barium hafnium zirconium oxide (Ba2HfZrO6) [#123], +1.5% uniaxial strain along [100] by HSE06@PBE => theoretical smallest direct gap 5.106 eV
cubic spinel Ge3N4 by revTPSS => volume 10.2 Å³/atom
FePtPd2Ni4 [P4mm] by EAM (force field) => bulk modulus 174 GPa
VCrB7C [Pm] by r²SCAN => density of states within about 0.2 eV of the Fermi level 0.106 states/eV per atom
CdO6Si2Zn [#8], -1.5% biaxial strain in the (010) plane by PET-OMat-S (machine-learned potential) => energy relative to the unstrained cell 5.573 meV/atom, mean in-plane stress, positive in tension -6.108 GPa
Mn-Ni-Cu-Al compound Mn3NiCu2Al6 [#10], at 6 GPa by LDA => density of states within about 0.4 eV of the Fermi level 0.523 states/eV per atom, spin polarisation near the Fermi level -28.41 %, largest spin moment on one atom 1.908 μB
Cl6PRbSn2 [#123], +2.4% biaxial strain in the (100) plane, other dimensions held by GGA-PBE => density of states within about 0.2 eV of the Fermi level 1.462 states/eV per atom
S3TeZr2 [#31], -2% biaxial strain in the (010) plane by LDA (remark: doubtful) => density of states within about 0.4 eV of the Fermi level 0.420 states/eV per atom
LuTaO4 [Pc] by GGA-PBE => lattice constant a 5.188 Å, lattice constant b 5.109 Å, lattice constant c 5.590 Å, density 9.450 g/cm³, mean distance to the nearest neighbour 1.968 Å, β of the conventional cell 95.07 ° [experiment: LuTaO4 (phase not stated): density = 9.75 g/cm³]
Cd4Mg2Se3Te3 [#156], at 1.5 GPa by GLLB-SC => theoretical smallest direct gap 1.429 eV
silver neodymium oxide (AgNdO2) [#141] by GGA-PBE => volume 16.0 Å³/atom
lithium tantalum oxide (Li5TaO5) [#12], +0.75% uniaxial strain along [100] by vdW-DF-cx => volume 10.0 Å³/atom
lithium chloride (LiCl) [#225], at 3 GPa by GW (G0W0 from LDA) => theoretical band gap 9.36 eV [experiment: LiCl (NaCl structure, Fm-3m) at ambient pressure: band gap = 9.4 eV]
gallium aluminum phosphide (GaAlP2) [#160], +1% biaxial strain in the (11-20) plane by MACE-MPA-0 (machine-learned potential) => energy relative to the unstrained cell 2.180 meV/atom, mean in-plane stress, positive in tension 1.672 GPa
strontium scandium tantalum oxide (Sr2ScTaO6) [#123], on the lattice of Sr2ScVO6 by GGA-PBEsol => mean distance to the nearest neighbour 2.086 Å, mean distance from the Ta site to its 6 nearest neighbours 1.952 Å
hafnium zirconium oxide (Hf3ZrO8) [#121] by r²SCAN => volume 11.1 Å³/atom
Co-In compound CoIn3 [#136], +0.75% biaxial strain in the (001) plane by SCAN => density of states within about 0.4 eV of the Fermi level 0.398 states/eV per atom
tungsten molybdenum sulfide (WMoS4), ultrathin sheet, +2% uniaxial strain in its plane, at right angles to a shortest lattice vector by GGA-PBE => electron affinity 4.30 eV
low quartz (O2Si), -1.2% uniaxial strain along [0001] by GGA-PBE => lowest optical phonon at the zone centre (negative if imaginary) 114.3 cm⁻¹, mean electronic relative permittivity 2.429 [experiment: unstrained O2Si (α-quartz, P3121): electronic permittivity = 2.4]
SnPtS4, sheet, +1% uniaxial strain along a shortest lattice vector by HSE => theoretical smallest direct gap 2.638 eV
GeSi7 [#38], +1% uniaxial strain along [001], other dimensions held by Tersoff (force field) => lowest optical phonon at the zone centre (negative if imaginary) 137.0 cm⁻¹
indium gallium aluminum oxide (InGaAl2O6) [#8], +3% biaxial strain in the (010) plane by HSE06@PBE => theoretical band gap 4.07 eV
tantalum vanadium carbide (TaVC) [#156] by r²SCAN => density of states within about 0.2 eV of the Fermi level 0.322 states/eV per atom, mean Fermi velocity 2.903 10⁵ m/s
cadmium zinc sulfide (CdZnS2) [#115], on the lattice of CdZnSe2 by Stillinger-Weber (force field) (remark: without LO-TO splitting) => highest zone-center phonon 396 cm-1